First-principles data

According to r2SCAN+rVV10, a surface O atom (bonded to 3 Hf; 1.7 Å below the surface's top heavy atom; one of 4 alike) of fluorinated monoclinic HfO2(001) with 7.6 × 10¹⁴ bridging F atoms/cm² (remark: one of several forms of this termination; the surface is metastable, as it has a lower form) has a shortest bond length O-Hf of 2.03 Å and a longest bond length O-Hf of 2.20 Å.